Simulation summary

Within DLPNO-CCSD(T)/CBS//B3LYP-D4 plus ωB97M-V/SMD solvation, Si–O bond cleavage in Si(OSiH$_3$)$_2$(OH)-OSiH$_3$ (a cluster model of SiO$_2$) by HF in aqueous solution (3 further explicit waters, etchant at 1 mol/L, associative path) (remark: this method missed its lab check) is found to have a ΔG of the reactant complex vs. separated reactants (25 °C) of 36.2 kJ/mol, a Gibbs energy change at 25 °C on going from the separated reactants to transition state 1 (Si-F formation accompanied by 2 H transfers) of 72.9 kJ/mol, a Gibbs free energy of the first intermediate (adduct) relative to the separated reactants at 25 °C of 59.4 kJ/mol, a second-intermediate free energy referenced to the free reactants (adduct, 25 °C) of 51.4 kJ/mol and a relative Gibbs energy of the post-reaction complex (25 °C, separated reactants as zero) of 22.0 kJ/mol.